Computed values

Calculations on a substitutional iodine impurity at the sulfur site in 2H-molybdenum disulfide (space group #194) (with the pure elements as reservoirs) with r²SCAN+rVV10 with HSE06 band edges (remark: not converged with the cell's size; not checked against measurements) yield a defect formation energy with EF halfway between the VBM and CBM of 2.26 eV and a q minimizing the formation energy E_f(q) at EF = Eg/2 above the VBM of 1 e.

Calculations on a substitutional hydrogen impurity at the nitrogen site in Si2CN4 (silicon carbodiimide nitride) (space group #41) (on the 8b site with 1 C neighbours at a mean 1.21 Å, with the pure elements as reservoirs) with HSE06 hybrid DFT (remark: not checked against measurements) yield a defect formation energy with EF halfway between the VBM and CBM of 2.21 eV, a q minimizing the formation energy E_f(q) at EF = Eg/2 above the VBM of 0.00 e, a formation energy at the VBM for charge state +2 of -0.11 eV, a formation energy at the VBM for charge state 0 of 2.21 eV and a formation energy at the VBM for charge state -2 of 11.49 eV.

Calculations on a substitutional hydrogen impurity at the antimony site in zinc-blende indium antimonide (space group #216) (with the pure elements as reservoirs) with rev-vdW-DF2 with HSE06 band edges (remark: an unsure finite-size correction; not checked against measurements) yield a defect formation energy with EF halfway between the VBM and CBM of 1.95 eV and a q minimizing the formation energy E_f(q) at EF = Eg/2 above the VBM of 0.00 e.

With r²SCAN+rVV10 with HSE06 band edges, we obtain for a substitutional fluorine impurity at the tellurium site in sphalerite zinc telluride (with the pure elements as reservoirs) (remark: not checked against measurements) a defect formation energy with EF halfway between the VBM and CBM of -0.91 eV and a q minimizing the formation energy E_f(q) at EF = Eg/2 above the VBM of 1 e.

Calculations on substitutional zirconium in diamond-cubic germanium (with the pure elements as reservoirs) with HSE06 hybrid DFT (remark: an unsure finite-size correction; a hybrid suits this metal reservoir poorly; not checked against measurements) yield a defect formation energy with EF halfway between the VBM and CBM of 1.63 eV, a q minimizing the formation energy E_f(q) at EF = Eg/2 above the VBM of 0.00 e and a formation energy at the VBM for charge state 0 of 1.63 eV.

Calculations on interstitial sodium in β-silicon carbide (with the pure elements as reservoirs) with rev-vdW-DF2 with HSE06 band edges (remark: a lower state may be missing; not checked against measurements) yield a defect formation energy with EF halfway between the VBM and CBM of 6.38 eV and a q minimizing the formation energy E_f(q) at EF = Eg/2 above the VBM of 1 e.

Calculations on interstitial aluminum in Bi3SbTe6 (space group #166) (an ordered alloy, with the pure elements as reservoirs) with r²SCAN+rVV10 with HSE06 band edges (remark: a lower state may be missing; not checked against measurements) yield a defect formation energy with EF halfway between the VBM and CBM of 0.04 eV and a q minimizing the formation energy E_f(q) at EF = Eg/2 above the VBM of 3 e.

Calculations on interstitial sodium in cubic scandium oxide (with the pure elements as reservoirs) with HSE06 hybrid DFT (remark: a lower state may be missing; not checked against measurements) yield a defect formation energy with EF halfway between the VBM and CBM of 1.17 eV, a q minimizing the formation energy E_f(q) at EF = Eg/2 above the VBM of 1 e, a formation energy at the VBM for charge state +1 of -1.69 eV and a formation energy at the VBM for charge state 0 of 3.42 eV.

With rev-vdW-DF2 with HSE06 band edges, we obtain for interstitial nickel in diamond cubic silicon (space group #227) (with the pure elements as reservoirs) (remark: a lower state may be missing; not checked against measurements) a defect formation energy with EF halfway between the VBM and CBM of 0.75 eV and a q minimizing the formation energy E_f(q) at EF = Eg/2 above the VBM of 0.00 e.

With HSE06 hybrid DFT, we obtain for a substitutional tantalum impurity at the indium site in zinc-blende indium arsenide (with the pure elements as reservoirs) (remark: a hybrid suits this metal reservoir poorly; not checked against measurements) a defect formation energy with EF halfway between the VBM and CBM of 1.37 eV, a q minimizing the formation energy E_f(q) at EF = Eg/2 above the VBM of 2 e, a formation energy at the VBM for charge state +2 of 0.94 eV and a formation energy at the VBM for charge state +1 of 1.27 eV.

With HSE06 hybrid DFT, we obtain for interstitial arsenic in tetragonal rutile tin dioxide (with the pure elements as reservoirs) (remark: a lower state may be missing; the guest may have taken a host atom's site; not checked against measurements) a defect formation energy with EF halfway between the VBM and CBM of 1.43 eV, a q minimizing the formation energy E_f(q) at EF = Eg/2 above the VBM of 3 e and a formation energy at the VBM for charge state +3 of -2.87 eV.

Calculations on interstitial phosphorus in monoclinic zirconia (space group #14) (in the growth that favours it most, with chemical potentials relative to the elements of 0 eV for P) with r²SCAN with HSE06 band edges (remark: a lower state may be missing; not checked against measurements) yield a defect formation energy with EF halfway between the VBM and CBM of 2.44 eV.

With rev-vdW-DF2 with HSE06 band edges, we obtain for interstitial Ti in MgO (space group Fm-3m) (with the pure elements as reservoirs) (remark: a lower state may be missing; an unsure finite-size correction; not checked against measurements) a defect formation energy with EF halfway between the VBM and CBM of 7.42 eV and a q minimizing the formation energy E_f(q) at EF = Eg/2 above the VBM of 3 e.

Calculations on a substitutional sodium impurity at the gallium site in zinc-blende gallium arsenide (space group #216) (with the pure elements as reservoirs) with HSE06 hybrid DFT (remark: not checked against measurements) yield a defect formation energy with EF halfway between the VBM and CBM of 2.44 eV, a q minimizing the formation energy E_f(q) at EF = Eg/2 above the VBM of -1 e, a formation energy at the VBM for charge state 0 of 2.82 eV, a formation energy at the VBM for charge state -1 of 3.11 eV and a formation energy at the VBM for charge state -2 of 3.81 eV.

With HSE06 hybrid DFT, we obtain for a substitutional ruthenium impurity at the gallium site in CuAu-ordered Ga0.5Al0.5As (an ordered alloy, with the pure elements as reservoirs) (remark: a hybrid suits this metal reservoir poorly; not checked against measurements) a defect formation energy with EF halfway between the VBM and CBM of 2.30 eV, a q minimizing the formation energy E_f(q) at EF = Eg/2 above the VBM of 0.00 e, a formation energy at the VBM for charge state +1 of 1.53 eV, a formation energy at the VBM for charge state 0 of 2.30 eV, a formation energy at the VBM for charge state -1 of 3.54 eV and a formation energy at the VBM for charge state -2 of 5.23 eV.

With r²SCAN with HSE06 band edges + a polaron self-interaction correction, we obtain for a substitutional silicon impurity at the selenium site in zinc-blende ZnSe (with the pure elements as reservoirs) (remark: not checked against measurements) a defect formation energy with EF halfway between the VBM and CBM of 4.28 eV and a q minimizing the formation energy E_f(q) at EF = Eg/2 above the VBM of -1 e.

Calculations on Mo on Si's site in Si2ON2 (space group Cmc21) (with the pure elements as reservoirs) with rev-vdW-DF2 with HSE06 band edges (remark: not checked against measurements) yield a defect formation energy with EF halfway between the VBM and CBM of 4.76 eV and a q minimizing the formation energy E_f(q) at EF = Eg/2 above the VBM of 0.00 e.

Calculations on S on Ge's site in GeSi3 (space group P-4m2) (an ordered alloy, with the pure elements as reservoirs) with HSE06 hybrid DFT (remark: not checked against measurements) yield a defect formation energy with EF halfway between the VBM and CBM of 1.35 eV, a q minimizing the formation energy E_f(q) at EF = Eg/2 above the VBM of 1 e, a formation energy at the VBM for charge state +2 of 0.47 eV, a formation energy at the VBM for charge state +1 of 0.89 eV and a formation energy at the VBM for charge state 0 of 1.52 eV.

With HSE06 hybrid DFT, we obtain for a substitutional arsenic impurity at the indium site in ordered In0.125Al0.875N (space group #8) (an ordered alloy, with the pure elements as reservoirs) (remark: not checked against measurements) a defect formation energy with EF halfway between the VBM and CBM of 0.78 eV, a q minimizing the formation energy E_f(q) at EF = Eg/2 above the VBM of 2 e, a formation energy at the VBM for charge state +2 of -3.77 eV and a formation energy at the VBM for charge state 0 of 2.70 eV.

Calculations on interstitial lithium in α-aluminum fluoride (with the pure elements as reservoirs) with HSE06 hybrid DFT (remark: a lower state may be missing; not checked against measurements) yield a defect formation energy with EF halfway between the VBM and CBM of -2.27 eV, a q minimizing the formation energy E_f(q) at EF = Eg/2 above the VBM of 1 e and a formation energy at the VBM for charge state +1 of -7.53 eV.

Calculations on Ba on Hf's site in monoclinic HfO2 (space group P21/c) (with the pure elements as reservoirs) with rev-vdW-DF2 with HSE06 band edges (remark: not converged with the cell's size; not checked against measurements) yield a defect formation energy with EF halfway between the VBM and CBM of 6.16 eV and a q minimizing the formation energy E_f(q) at EF = Eg/2 above the VBM of -2 e.

With r²SCAN with HSE06 band edges, we obtain for interstitial Cl in α-TeO2 (space group P41212) (with the pure elements as reservoirs) (remark: a lower state may be missing; not checked against measurements) a defect formation energy with EF halfway between the VBM and CBM of 1.93 eV and a q minimizing the formation energy E_f(q) at EF = Eg/2 above the VBM of -1 e.

With r²SCAN with HSE06 band edges, we obtain for Zn on C's site in C (space group Fd-3m) (with the pure elements as reservoirs) (remark: not converged with the cell's size; not checked against measurements) a defect formation energy with EF halfway between the VBM and CBM of 9.32 eV and a q minimizing the formation energy E_f(q) at EF = Eg/2 above the VBM of -1 e.

Calculations on a substitutional sodium impurity at the hafnium site in ordered Hf0.5Zr0.5O2 (space group #4) (an ordered alloy, with the pure elements as reservoirs) with r²SCAN with HSE06 band edges (remark: not checked against measurements) yield a defect formation energy with EF halfway between the VBM and CBM of 7.06 eV and a q minimizing the formation energy E_f(q) at EF = Eg/2 above the VBM of -3 e.